Computed values

formula, space group, case, theory, theoretical energy band gap [eV]
Zn2SeS, P-4m2, 1 + 1 superlattice, DD-PBE0, 2.7
Ga2BiAs, "P-4m2, No. 115", -, hybrid DFT (HSE06), 0.0